Calculations on tetragonal Ti4NbV3Si4 (No. 121) with r2SCAN yield a N(E) within ~0.4 eV of EF of 0.561 states/eV per atom. With r2SCAN+D3(BJ), we obtain for monoclinic PdTa2S4Se2 (No. 12) a N(E) within ~0.4 eV of EF of 0.144 states/eV per atom. With rVV10, we obtain for tetragonal Nb2CoIr (No. 123) a N(E) within ~0.4 eV of EF of 1.060 states/eV per atom and a formation energy referenced to the P4/mmm phases of NbIr and NbCo of 8.708 meV atom⁻¹. Calculations on trigonal Ni8Li3Cu (No. 164) with r2SCAN yield a N(E) within ~0.4 eV of EF of 0.870 states/eV per atom, a spin polarization near EF of -65.44 %, a highest Γ-point phonon frequency of the simulation cell of 564.2 cm⁻¹, a largest atomic spin magnetic moment of 0.670 Bohr magnetons and a formation energy referenced to the P-3m1 phases of Ni2Cu and Ni2Li of -21.61 meV atom⁻¹. With HSE12s, we obtain for tetragonal ordered Zr2Sn0.75Ge0.25 (No. 107) a N(E) within ~0.4 eV of EF of 0.663 states/eV per atom and a formation energy referenced to the P4/nmm phases of Zr2Ge and Zr2Sn of 15.85 meV atom⁻¹. With r2SCAN, we obtain for orthorhombic Zr3Pd2PtZn3In3 (No. 44) a N(E) within ~0.4 eV of EF of 0.347 states/eV per atom, a highest Γ-point phonon frequency of the simulation cell of 203.3 cm⁻¹ and a formation energy referenced to the F-43m phases of ZrPtZnIn and ZrPdZnIn of -1.787 meV atom⁻¹. With LDA, we obtain for monoclinic Al6SbAsTe4 (No. 12) a N(E) within ~0.4 eV of EF of 0.278 states/eV per atom. Calculations on trigonal Si11C (No. 156) with PBEsol yield a N(E) within ~0.4 eV of EF of 0.092 states/eV per atom.